r2SCAN gives half-Heusler PtSbSc (F$\bar{4}$3m) an E$_{hull}$ of 0.0 meV per atom, a cohesion energy of 5.39 eV/atom, a D$_{calc}$ of 9.38 g/cm³ and a formation energy with SOC of -1.291 eV/atom.

r2SCAN+rVV10 predicts that C12H8ClNO2S2 (P-1) has an E$_{hull}$ of 387 meV per atom, a cohesion energy of 4.99 eV/atom and a D$_{calc}$ of 1.69 g/cm³.